First-principles data

monoclinic IGZO (P2/m), zinc divacancy (V_{Zn}–V_{Zn}), Ga and Zn ordered in rows, charge -1, spin 1/2, about C1 symmetry, nucleus: O with 1 O at 1.31 Å and 1 Ga at 2.00 Å, 1.31 Å from the atom with the most spin / r2SCAN on HSE06 geometries (remark: in a test radical the isotropic part was over 25% off the all-electron value) / isotropic ¹⁷O hyperfine coupling a -64.0 MHz / axial ¹⁷O hyperfine coupling b (A∥ = a + 2b) -80.6 MHz